DFT results

DFT (r2SCAN) run on Mn in place of Sc at the Σ11 (113)[1-10] symmetric tilt boundary of an L1_2 Al₃Sc bicrystal, lowest-energy site, one solute atom per 1.11 nm² finished: solute-to-nearest-Al distance for the Mn solute = 2.64 angstrom, solute-to-nearest-Sc distance for the Mn solute = 2.94 angstrom, Bader charge of the Mn solute = -0.32 e, Hirshfeld magnetic moment on the Mn solute atom = 3.41 μB, volume of the Voronoi polyhedron around the Mn solute = 16.7 Å3